Q: What does PBE0-D3(BJ)//ωB97X-D3(BJ) give for H⁻ production by DEA to gas-phase AsH2(OH) with AsH(OH) as the neutral fragment (remark: not checked against measurements)?
A: The thermochemical threshold energy at 0 K is 2.24 eV.

Q: What does ωB97X-D3(BJ) give for gaseous TiCpCl⁺ (doublet, cation of: chloro(cyclopentadienyl)titanium)?
A: The Hirshfeld charge on the Ti atom is 0.76 e, the Hirshfeld charge on the cyclopentadienyl ligand is 0.35 e, the Hirshfeld charge on the Cl atom is -0.11 e, the Hirshfeld spin population on the Ti atom is 0.97, the Hirshfeld spin population on the cyclopentadienyl ligand is 0.04 and the Hirshfeld spin population on the Cl atom is -0.01.

Task: estimate the LAK on r2SCAN geometries result for a Zn atom (bonded to 4 O at 1.91 to 2.02 Å) in amorphous oxide with a metal composition of In:Ga:Zn = 4:2:3 (quenched, defect-free, sample ID 1) (remark: such values missed their lab check; a learned potential made the glass).
Answer: quadrupole coupling C_Q of ⁶⁷Zn -22.8 MHz

Task: estimate the rev-vdW-DF2//r2SCAN+rVV10 result for the etch step (*Si)3Si(OH) + H2O(g) + H2O(g) → (*Si)2Si(OH)2 + *SiH + H2O(g) (H2O breaking the Si-Si back bond, with a second H2O as the proton's relay) on Si(111), with one H on each top Si atom (1.15 nm² cell) (remark: not checked against measurements).
Answer: co-adsorption energy of both molecules before reaction (negative if bound) -0.86 eV, reaction energy (from the separated reactants to the separated products) -0.01 eV, reaction energy (from the separated reactants to the separated products, at the best site found) -0.10 eV, reaction energy (from the separated reactants to the adsorbed products, before desorption) -0.27 eV and desorption energy of the gaseous product 0.26 eV

Task: estimate the HSE06 on r2SCAN geometries result for an O atom (neighbours Ga at 1.85 Å (which has 3 O), Zn at 1.94 Å (4 O), In at 2.12 Å (6 O); 2.89 Å from the defect) at an O vacancy (charge 0; the missing O was bonded to 1 In, 1 Ga and 1 Zn; nearest metals Ga at 1.6 Å, In at 1.8 Å, Zn at 1.9 Å, Zn at 3.1 Å and Zn at 3.1 Å) in low-density amorphous InGaZnO4 (5.53 g/cm³) (remark: such values missed their lab check; a learned potential made the glass; includes a lasting rearrangement of the glass; the sign means little, as η is near 1).
Answer: quadrupole coupling C_Q of ¹⁷O 4.46 MHz and field-gradient asymmetry η 0.90

Q: What does a collision-limit estimate on CCSD(T)//PBE0-D3(BJ) give for the gas-phase reaction AgI → Ag + I (remark: not checked against measurements)?
A: The log10 of an upper bound on the high-pressure rate constant in s⁻¹ (200 °C) is -11.1, the log10 of an upper bound on the high-pressure rate constant in s⁻¹ (300 °C) is -6.7 and the log10 of an upper bound on the high-pressure rate constant in s⁻¹ (400 °C) is -3.6.

Q: What does r2SCAN+rVV10 on rev-vdW-DF2 geometries give for an ordered monolayer of the thiol C6HF5S (R-SH → RS* + H*, R = pentafluorophenyl, H* on a surface anion) on clean (111) facet of Cu2O (Γ = 2.15 molecules nm⁻², 2/cell) (remark: not checked against measurements; a non-stoichiometric surface may be more stable; includes a rearrangement of the surface)?
A: The reaction energy per molecule (from the uncoated surface and the gas, negative if favourable) is -2.57 eV.

Task: estimate the r2SCAN-D4//ωB97X-D3(BJ) result for gas-phase protolytic ligand exchange between NbF5 and (CH3)2NNH2 forming Nb(CH3N(CH3)NH)F4 and HF (remark: the same calculation in ωB97M-V missed its lab check on activation energies; the saddle lies below the separated products).
Answer: activation enthalpy at 298 K (from separated reactants, singlet path) -14.0 kJ/mol

Task: estimate the HSE06 on r2SCAN geometries result for a Ga atom (bonded to 4 O at 1.82 to 1.88 Å) in amorphous oxide with a metal composition of In:Ga:Zn = 2:2:1 (quenched, defect-free, sample ID 1) (remark: such values missed their lab check; a learned potential made the glass).
Answer: quadrupole coupling C_Q of ⁷¹Ga 13.3 MHz

Task: estimate the HSE06 on r2SCAN geometries result for an H atom (of a hydroxyl; nearest O at 0.995 and 1.71 Å; its O has Zn at 1.95 Å (which has 4 O), Zn at 2.04 Å (2 O), Zn at 2.08 Å (5 O)) at interstitial H (charge -1; as a hydroxyl; nearest metals Zn at 2.4 Å, Zn at 2.5 Å, Zn at 2.6 Å, Zn at 2.8 Å and Ga at 2.8 Å) in amorphous gallium zinc oxide with an atomic Ga:Zn ratio of 2:1 (remark: such values missed their lab check, which had only other elements; a learned potential made the glass; metals trap two of the electrons, and in HSE06 such forms are almost never as stable as charge +1; includes a lasting rearrangement of the glass).
Answer: quadrupole coupling C_Q of ²H 0.207 MHz and field-gradient asymmetry η 0.01

Task: estimate the HSE06//r2SCAN+rVV10 result for hydroxyl-terminated monoclinic-phase HfO2(001) carrying 7.6 bridging OH groups per nm², after 1.9 OH groups per nm² were each replaced by one F (A = 1.05 nm² per surface cell).
Answer: highest occupied level of the slab's upper half (relative to vacuum) -8.23 eV and lowest unoccupied level of the slab's upper half (relative to vacuum) -2.19 eV

Task: estimate the r2SCAN result for an O atom (bonded to 1 In and 3 Zn; 2.65 Å from the defect) at an O vacancy holding one H (charge +1; as H on metal; the missing O was bonded to 2 In and 2 Zn; nearest metals Zn at 2.2 Å, In at 2.2 Å, Zn at 2.6 Å, Zn at 2.6 Å and In at 2.7 Å) in amorphous In-Ga-Zn oxide (In:Ga:Zn = 5:1:6) (remark: such values missed their lab check; a learned potential made the glass).
Answer: quadrupole coupling C_Q of ¹⁷O -2.51 MHz and field-gradient asymmetry η 0.40

Q: What does r2SCAN on r2SCAN+rVV10 geometries give for a C atom (bonded to 3 H and C) of intact adsorbed EtOH on clean (110) surface of molybdenum (surface concentration Γ = 0.89 nm⁻²)?
A: The Bader charge of C (ground state) is 0.01 e, the Bader charge of C (with the core hole, counting its charge) is -1.12 e and the adsorbate's gain of Bader electrons with the core hole (which overstates the charge transfer) is 0.40.

Task: estimate the G0W0@r2SCAN + r2SCAN relaxation energies result for a Pd_C center in zinc-blende SiC (remark: less sure for a partly filled d or f shell; not converged with the cell's size; not checked against measurements).
Answer: transition level above valence band (+2/+1) 1.75 eV and transition level above valence band (+1/0) 2.12 eV

Q: What does r2SCAN-D4//ωB97X-D3(BJ) give for the gas-phase dissociative electron attachment e⁻ + dmbd → CH3C(CH2)C(CH2)2⁻ + H (parent molecule: 2,3-dimethyl-1,3-butadiene) (remark: not checked against measurements)?
A: The thermochemical threshold energy at 0 K is 3.07 eV.

Q: What does a collision-limit estimate on PBE0-D3(BJ) give for the gas-phase reaction Hf(NEt2)(OMe)3 → Hf(NEt2)(OMe)2 + OMe (remark: not checked against measurements)?
A: The log10 of an upper bound on the high-pressure rate constant in s⁻¹ (200 °C) is -32.2, the log10 of an upper bound on the high-pressure rate constant in s⁻¹ (300 °C) is -23.2 and the log10 of an upper bound on the high-pressure rate constant in s⁻¹ (400 °C) is -16.9.